DFT results

- TaO2F (tantalum dioxyfluoride) [#123], (101) facet, another termination: r2SCAN+rVV10 (remark: may be polar) surface formation energy 2.8 J/m²
- full-Heusler Ru2TiSi(110) slab: r2SCAN+rVV10 surface formation energy 3.0 J/m²
- BaMg2Pt [Cmcm], (010) surface: r2SCAN+rVV10 surface formation energy 0.6 J/m²
- monoclinic ScOF [P21/c], (100) surface: DFT (r2SCAN) surface formation energy 0.9 J/m²
- BaNiN(010) slab [#57]: DFT (r2SCAN) surface formation energy 0.8 J/m²
- Ba5Al4Si4H6(0001) slab [#160]: r2SCAN+rVV10 surface formation energy 0.5 J/m²
- La2Ac(21-30) slab [#191]: DFT (PBE) surface formation energy 0.8 J/m²
- BaPbTe2(10-17) slab [#166]: r2SCAN+rVV10 surface formation energy 0.4 J/m²